DFT results

1. SiH$_2$F-SiH$_3$ + ClO⁻ reaction in water (Si–Si bond oxidation, silicon cluster model), 3 further explicit waters, etchant at 1 mol/L, an alternative to the lowest path found, multistep oxidation: PBE0-D3(BJ)/SMD//B3LYP-D4 (remark: this method missed its lab check; only the oxidant's O transfer was searched, and its Cl transfer may be much faster) ΔG‡ at 25 °C (maximum rise in G from the reactants or any prior minimum) 45.3 kJ/mol
2. reaction of the HF$_2$⁻ anion with Si(OSiH$_3$)(OH)$_2$–OSiH$_3$ (model compound for SiO$_2$) that cleaves the Si–O linkage in water, 1 further explicit water, etchant at 1 mol/L, associative path: ωB97M-V/C-PCM//B3LYP-D4 (remark: this method missed its lab check; with so few waters the barrier may be far off) ΔG‡ at 25 °C (maximum rise in G from the reactants or any prior minimum) 40.5 kJ/mol, common logarithm of the transition-state theory (TST) rate per bond per second in 1 molar etchant at 25 °C 5.7